{"compound": "AlMe3 adsorbed on Pt(111), with a quarter layer of O in fcc hollows (2×2)", "system": "coverage 0.94 per nm², intact", "method": "r2SCAN+rVV10", "remark": "not checked against measurements; at best metastable, as a reacted form is lower in r2SCAN+rVV10", "adsorption energy relative to ½ Al2Me6 [eV]": -0.40}
{"compound": "H⁺ release from aqueous [MoO2(OH)(H2O)3]⁺ with elimination of H2O to form dissolved [MoO2(OH)2(H2O)]", "method": "r2SCAN-D4/SMD//B3LYP-D4 with no outer waters and a literature proton hydration energy", "remark": "the same calculation in ωB97M-V/SMD missed its lab check; the method's mean absolute error on like measurements is 4.0 log units", "acid dissociation exponent at 25 °C": -5.8}
{"compound": "Mn at the Σ5 [001] symmetric tilt grain boundary with (310) boundary plane in fcc Rh", "system": "substituting for Rh, 4.38 solute atoms per nm²", "method": "r2SCAN + Landauer transport", "remark": "this method missed its lab check on pure metals' clean boundaries; the solute changed the boundary's structure; what a magnetic solute adds depends strongly on the functional; may not be converged", "spin-resolved specific resistance (spin up) [fΩ m²]": 1.20, "spin-down RA product [fΩ m²]": 1.05}
{"compound": "Ga-N hydrolysis step in acidic wet etching of GaN (modeled by the Ga(OH)2(H2O)-NHGa(OH)2(H2O) cluster) with aqueous H3O⁺", "system": "3 further explicit waters, etchant at 1 mol/L, hydrolysis", "method": "ωB97M-V/SMD//B3LYP-D4", "remark": "this method missed its lab check; the change with temperature is unreliable; the metal has fewer neighbors than in many solids, so may react far more easily than its film; the metal may hold too few waters; ωB97M-V's barriers on metals are below measured ones; forms with a further bridge, which can be much lower, were left out", "Gibbs free energy barrier at 80 °C (largest rise from the reactants or any preceding minimum) [kJ/mol]": 65.1, "per-bond log10 TST rate (rate in s⁻¹) for 1 M etchant at T = 80 °C": 3.2, "Gibbs free energy barrier at 160 °C (largest rise from the reactants or any preceding minimum) [kJ/mol]": 69.3, "per-bond log10 TST rate (rate in s⁻¹) for 1 M etchant at T = 160 °C": 4.6}
{"compound": "Sc/W co-substituted Pca2₁ Hf0.5Zr0.5O2 (Sc on 6.25% of cation sites, W on 3.12% of cation sites)", "system": "stress-free, one quasi-random Zr15Hf14Sc2WO64 cell, single domain, axis 1 the long one and 3 along the polarization as counted from fluorite", "method": "HSE06 hybrid DFT", "remark": "not checked against measurements", "elastic tensor component C11 [GPa]": 330, "elastic tensor component C22 [GPa]": 399, "elastic tensor component C33 [GPa]": 393, "elastic tensor component C23 [GPa]": 126, "elastic tensor component C13 [GPa]": 89, "elastic tensor component C12 [GPa]": 124}
{"compound": "IGZO (InGaZnO4)", "space_group": "P2/m, monoclinic", "system": "point defect N_O, with its cations ordered, on the O site with 2 Ga + 2 Zn neighbours at a mean 2.03 Å, net spin 2 μB at charge +1 and 1 μB at charge 0, in a metastable form at charge +1", "method": "HISS", "remark": "one charge is never the lowest (negative U); such values missed their lab check", "Franck–Condon energy EFC in final charge state +1, from the ground-state geometry of initial charge state 0 [eV]": 0.95, "dimensionless Huang–Rhys coupling constant S for the defect relaxing in charge state +1 from its charge 0 geometry": 31, "effective vibrational quantum ħΩ at charge +1 along the generalized coordinate Q between charge states +1 and 0 [meV]": 25, "Franck–Condon energy EFC in final charge state 0, from the ground-state geometry of initial charge state +1 [eV]": 1.33, "dimensionless Huang–Rhys coupling constant S for the defect relaxing in charge state 0 from its charge +1 geometry": 36, "effective vibrational quantum ħΩ at charge 0 along the generalized coordinate Q between charge states +1 and 0 [meV]": 33}
{"compound": "clean Ru(0001) surface", "system": "HfI4 adsorbed, 1.01 nm² cell, gas at 10 Pa", "method": "transition-state theory on r2SCAN+rVV10", "log10 of the equilibrium fractional coverage of the molecular (non-dissociated) precursor state at 250 °C, ignoring its reactions": 0.0}
{"compound": "clean RuAl(110) surface", "system": "C atom (bonded to 3 H and Al; one of 2 alike) of intact adsorbed AlHMe2, coverage 1.00 per nm²", "method": "RPBE ΔSCF on r2SCAN+rVV10 geometries", "remark": "not checked against measurements; partly dissociated, with a bond stretched by over 18%; at best metastable, as a reacted form is lower", "core-level C 1s binding-energy shift (relative to C bonded to 3 H and Al in gaseous AlHMe2, after adding the adsorbate-free surface's work function) [eV]": -2.40}